{"compound": "SrAu2Ge2", "space_group": "P4/nmm", "system": "(110) surface, 8.9 Å film", "method": "r²SCAN", "density of states within about 0.2 eV of the Fermi level [states/eV per atom]": 0.435}